First-principles data

Crystal & System & Theory & Remark & log₁₀[r(1 Torr, 25 °C)/s⁻¹] for reaction from the gas phase (r per free site) & log₁₀[r(1 Torr, 250 °C)/s⁻¹] for reaction from the gas phase (r per free site) & log₁₀[r(1 Torr, 600 °C)/s⁻¹] for reaction from the gas phase (r per free site) & log10 of the rate constant in s⁻¹ for reaction from the adsorbed state at 25 °C & log10 of the rate constant in s⁻¹ for reaction from the adsorbed state at 250 °C & log10 of the rate constant in s⁻¹ for reaction from the adsorbed state at 600 °C \\
\hline
(101) surface of α-cristobalite SiO$_{2}$ with a single-silanol density of 4.9 nm⁻² & etch step (*CH2)SiF3 + HCl(g) → *CH3 + SiClF3(g) (HCl breaking the last Si-C back bond), in-plane cell area of 1.63 nm² & transition-state theory on HSE06-D3(BJ)//r²SCAN+rVV10 with a CCSD(T) cluster correction & r2SCAN+rVV10 missed its lab check on barriers & -31.6 & -17.2 & -9.4 & -28.9 & -11.5 & -2.3 \\